- LiMnCrF6 (R3): PBE magnetic moment 0.00 μB per atom [lab value: LiMnCrF6 (phase not stated): saturation moment per atom 0.456 μB (4.2 K)]
- Ti3Tc (Fm-3m), no spin: r2SCAN D_calc 6.37 g/cm3, E_coh 5.26 eV/atom, total density of states (TDOS) at EF 1.89 per eV per atom
- Fe1 O2 Rb3 (P4_2/mnm, tetragonal), element: Fe: PBEsol+U+V (U and V by linear response) maximum local magnetic moment (PBEsol+U+V) 2.70 μ_B
- Y6NiAl2 (Cm): r2SCAN volume per atom 26.6 Å³ per atom
- B2 Bi2 O3 Te3 (R32, rhombohedral): r2SCAN+rVV10 volume per atom 23.3 Å³ per atom
- Zr6FeSb2 (P-62m): r2SCAN E_f -0.55 eV/atom
- LuCdAl (P63mc), no spin: r2SCAN calculated bandgap energy 0.00 eV
- AgAsS2 (Cc): PBE D_calc 4.35 g/cm3, energy relative to the most stable decomposition products 35 meV atom⁻¹, E_coh 3.00 eV/atom [lab value: AgAsS2 (smithite, C2/c): density 4.88 g/cm³]